Calculated properties

crystal & symmetry & system & theory & remark & result \\
\hline
β-Si₃N₄(0001) with NH₂ and NH coverages of 6.0 and 6.0 nm⁻² & - & band of the antisymmetric N-H stretch of NH2 bonded to Hf (one mode per cell) at the reacting site before the step N-Hf(NH2)(NEtMe)2* + NH3 → N-Hf(NH2)2(NEtMe)* + HNEtMe (earlier: Hf(NEtMe)4 binds at N-H and loses NEtMe as HNEtMe, then NH3 replaces the grafted group's NEtMe with NH2, releasing HNEtMe), 1.5 nm² per periodic cell & r2SCAN+rVV10 & such values missed their lab check in r2SCAN+rVV10 & harmonic wavenumber 3560 cm-1; anharmonic wavenumber (Morse estimate) 3400 cm-1; harmonic wavenumber with D in place of H 2621 cm-1 \\
hydroxylated α-Al₂O₃(0001) surface with 15.3 bridging OH groups per nm² & - & band of the C-O stretch of CO bonded to Ru (the higher in wavenumber of 2 such; one mode per cell) at the reacting site after the step Ru(dmbd)(CO)3 → Ru(dmbd)(CO)2* + CO (dmbd = 2,3-dimethylbutadiene), 1.4 nm² per periodic cell & rev-vdW-DF2 & such values missed their lab check in r2SCAN+rVV10; the product may have lower forms & harmonic wavenumber 1974 cm-1 \\
zincblende gallium phosphide & No. 216 & zinc-silicon pair (ZnGa–SiGa), charge 0, Cs symmetry, local vibrational mode: the 3rd highest of 3 & PBEsol at r2SCAN's lattice & - & harmonic wavenumber (64-site cell, one k-point) 441 cm-1 \\
amorphous SiO₂ with 4.1 OH/nm² & - & band of the Si-O stretch of O bonded to Hf and Si (mixed with the symmetric Hf-O stretch of O bonded to Hf and Si; motion of the slab's own bonds; the higher in wavenumber of 2 such; one mode per cell) at the reacting site before the step (O)2HfCl2* + H2O → (O)2HfCl(OH)* + HCl (earlier: HfCl4 binds at O-H and loses Cl as HCl, then the grafted group loses Cl as HCl to another O-H), 1.5 nm² per periodic cell & HSE06-D3(BJ) & such values missed their lab check in r2SCAN+rVV10; one small patch, and a learned potential made the glass & harmonic wavenumber 1130 cm-1 \\
diamond-cubic Ge & Fd-3m & C on Ge's site next to Si on Ge's site, at the measured lattice, charge 0, C3v symmetry, local vibrational mode: the 3rd highest of 4, 2-fold degenerate & hybrid DFT (HSE06) & - & harmonic wavenumber (64-site cell, one k-point) 365 cm-1 \\
clean Si(001)-2×1 & - & band of the antisymmetric deformation of SiH3 bonded to C (mixed with the umbrella of SiH3 bonded to C; 2 modes per cell) at the reacting site after the step SiH4(g) → SiH3* + H* (at the two atoms of one dimer (bare Si and bare C)), 2.4 nm² cell & rev-vdW-DF2 & another conformer than in r2SCAN+rVV10; the product may have lower forms & harmonic wavenumber (intensity-weighted mean) 904 cm-1 \\
cubic yttrium oxide & - & silicon-germanium pair (SiY–GeY), charge -2, C1 symmetry, local vibrational mode: the highest of 3, mainly a stretch of O-Si & HSE06 at r2SCAN's lattice & its lab check passed, but had no case like this & harmonic wavenumber 868 cm-1 \\
wurtzite zinc oxide & No. 186 & copper-aluminum pair (CuZn–AlZn), charge +1, Cs symmetry, local vibrational mode: the 2nd highest of 7 & PBEsol at r2SCAN's lattice & its lab check passed, but had no case like this & harmonic wavenumber 665 cm-1 \\
2H-tungsten disulfide & - & hydrogen-vacancy pair (Hᵢ–V_S), 2H polytype, at the measured lattice, charge -1, C3v symmetry, local vibrational mode: the 2nd highest of 2, 2-fold degenerate & DFT-PBEsol & the ground state's spin is unsure & harmonic wavenumber 560 cm-1 \\
pristine Ru(0001) slab & - & band of the skeletal bend at Ru bonded to C and 9 Ru (mixed with the skeletal bend at CH2 bonded to C and three Ru; antisymmetric Ru-C stretch of CH2 bonded to C and three Ru; 2 modes per cell) at the reacting site after the step ZnEt* → Zn* + Et* (earlier: ZnEt2 dissociates at its bond to Et), 1.0 nm² per periodic cell & DFT-PBEsol & such values missed their lab check in r2SCAN+rVV10; the product may have lower forms & harmonic wavenumber (intensity-weighted mean) 333 cm-1 \\
adsorbate-free (1̄11) face of monoclinic-phase HfO₂ & - & band of the symmetric C-H stretch of CH3 bonded to N (the higher in wavenumber of 2 such; 2 modes per cell) at the reacting site after the step SiMe2(NMe2)2 → SiMe2(NMe2)* + NMe2*, 1.3 nm² per periodic cell & rev-vdW-DF2 & such values missed their lab check in r2SCAN+rVV10; the product may have lower forms & harmonic wavenumber (intensity-weighted mean) 2906 cm-1 \\
Si₀.₅Ge₀.₅(100) with OH on the Si atom and H on the Ge atom of every dimer, alternating sides along the row & - & band of the antisymmetric C-H stretch of CH3 bonded to N (the lower in wavenumber of 2 such; 8 modes per cell) at the reacting site after the step O-H* + Hf(NMe2)4 → O-Hf(NMe2)3* + HNMe2, 1.2 nm² per periodic cell & rev-vdW-DF2 & one random arrangement of the alloy; the product may have lower forms & harmonic wavenumber (intensity-weighted mean) 2902 cm-1 \\